Simulation summary

rhombohedral rubidium indium molybdate [No. 148] by r²SCAN → formation energy ΔE_cp relative to the most competing phases 23 meV/atom
triclinic Na6Nb3O28P6Sb [No. 1] by r²SCAN → formation energy ΔE_cp relative to the most competing phases 43 meV/atom, E_coh 5.35 eV atom⁻¹
Li3Sc(BO3)2 [P-3] by r²SCAN → formation energy ΔE_cp relative to the most competing phases 23 meV/atom
orthorhombic BaNbO6Ta [No. 26] by r²SCAN → formation energy ΔE_cp relative to the most competing phases 1 meV/atom
cubic Ba3Br8Ca [No. 215] by r²SCAN+rVV10 → formation energy ΔE_cp relative to the most competing phases 51 meV/atom
monoclinic C2N2S3Zr [No. 12] by r²SCAN+rVV10 → formation energy ΔE_cp relative to the most competing phases 343 meV/atom
cubic CoFeMnTi [No. 216] by r²SCAN → formation energy ΔE_cp relative to the most competing phases 105 meV/atom, D(E_F) 0.79 per eV per atom
monoclinic AlLaPbS4 [No. 4] by r²SCAN → formation energy ΔE_cp relative to the most competing phases 48 meV/atom
cubic GeMgRh2 [No. 225] by r²SCAN → formation energy ΔE_cp relative to the most competing phases -5 meV/atom, D(E_F) 0.27 per eV per atom
SrZnO2 [Pnma] by r²SCAN+rVV10 → formation energy ΔE_cp relative to the most competing phases -14 meV/atom
tetragonal AcSeTe [No. 129] by r²SCAN+rVV10 → formation energy ΔE_cp relative to the most competing phases 4 meV/atom, D(E_F) 0.17 per eV per atom
orthorhombic SnSr3Te4 [No. 42] by r²SCAN+rVV10 → formation energy ΔE_cp relative to the most competing phases 21 meV/atom